First-principles data

Formula  Space group  Case  Functional  Calculated VBM–CBM gap [eV]
Cs₂PdSb₂  Cmcm  (010) facet, 15.1 Å slab  r2SCAN  1.01